Mn2Fe10Pt2CoNi in Imm2 by DFT (PBEsol) → ΔHf 0.0 eV per atom
SnCa6SiO2 in Fm-3m, cubic by DFT (PBEsol) → ΔHf -1.6 eV per atom
ZnRhSc2 in Fm-3m, cubic by r2SCAN meta-GGA → ΔHf -0.7 eV per atom
ZnZr2C in Cmcm, orthorhombic by r2SCAN meta-GGA → ΔHf -0.7 eV per atom
Al2Ga2Ag3CuTe8 in C2, monoclinic by PET-OMAD-S (machine-learned potential) → ΔHf -0.2 eV per atom
In6AuAg2Ni3Pd3 in R3, rhombohedral by PET-OMat-S (machine-learned potential) → ΔHf -0.2 eV per atom
CoLa4Te2 in I4/mmm, tetragonal by WC (remark: doubtful: it includes the strain energy of another functional's geometry) → ΔHf -0.9 eV per atom
CrNa3O4 in I-42m, tetragonal by HSE06 hybrid DFT (remark: doubtful: it includes the strain energy of another functional's geometry) → ΔHf -1.8 eV per atom
SnZr3N in Cmcm, orthorhombic by vdW-DF2 (remark: doubtful: it includes the strain energy of another functional's geometry) → ΔHf -0.9 eV per atom
Ni12Co2Mn in C2/m, monoclinic by r2SCAN meta-GGA → ΔHf 0.0 eV per atom
Co3MoSiGe3 in P1, triclinic by DFT (PBEsol) → ΔHf -0.3 eV per atom
Cu2Ir8Sr3BaSb6 in Fmm2, orthorhombic by r2SCAN meta-GGA → ΔHf -0.5 eV per atom
Zn8AuAg3Zr4 in Imm2, orthorhombic by HSE06 hybrid DFT → ΔHf -0.2 eV per atom
CsRbBr2F12 in R-3m by DFT (PBEsol) → ΔHf -1.6 eV per atom
ZnZr2O in Cmcm, orthorhombic by HSE06 hybrid DFT → ΔHf -1.4 eV per atom
MnCuYTe3 in Cmcm, orthorhombic by r²SCAN+rVV10 (remark: doubtful: it includes the strain energy of another functional's geometry) → ΔHf -0.8 eV per atom
Cr3Co5 in Cmmm by optB88-vdW (remark: doubtful: it includes the strain energy of another functional's geometry) → ΔHf 0.1 eV per atom
Al4Te5S in Cm by r²SCAN+D4 (remark: doubtful: it includes the strain energy of another functional's geometry) → ΔHf -0.6 eV per atom
Ir10CoAu in C2/m by vdW-DF-C09 (remark: doubtful: it includes the strain energy of another functional's geometry) → ΔHf 0.2 eV per atom
Rb6TeSF2 in Fm-3m, cubic by DFT (PBEsol) → ΔHf -1.6 eV per atom
Sn2CuAu in P-3m1, trigonal by HSE06 hybrid DFT (remark: doubtful: it includes the strain energy of another functional's geometry) → ΔHf -0.1 eV per atom
Zn6Au2CuTa3 in Cmmm, orthorhombic by SevenNet-0 (machine-learned potential) → ΔHf -0.2 eV per atom
Pd2SrGe2 in I4/mmm, tetragonal by DFT (PBEsol) → ΔHf -0.7 eV per atom
Zr12O3N in P312 by r2SCAN meta-GGA → ΔHf -1.4 eV per atom
Ag2GeS3 in Imm2 by HSE06 hybrid DFT → ΔHf -0.3 eV per atom; vs experiment: Ag2GeS3 (Cmc21): formation enthalpy -198 kJ/mol, or -0.342 eV/atom (298 K, EMF)
Ba3As2O2Se6 in P-3m1, trigonal by HSE06 hybrid DFT → ΔHf -1.4 eV per atom
Nb4B2SnS in P-6m2, hexagonal by r2SCAN meta-GGA → ΔHf -0.8 eV per atom
CuIr2Ta in I4/mmm, tetragonal by mBEEF (remark: doubtful: it includes the strain energy of another functional's geometry) → ΔHf -0.4 eV per atom
Al4Pu in Imma, orthorhombic by PET-OMat-S (machine-learned potential) (remark: not the ground state) → ΔHf -0.3 eV per atom; vs experiment: formation enthalpy -181 kJ/mol
Sr6TeSe2I6 in C2/m, monoclinic by MACE-MPA-0+D3(BJ) (machine-learned potential) → ΔHf -2.0 eV per atom
La3As2S in Immm, orthorhombic by r²SCAN+SOC → ΔHf -2.1 eV per atom
Sc8AsP5S2 in Immm, orthorhombic by PET-OMAD-S (machine-learned potential) → ΔHf -1.7 eV per atom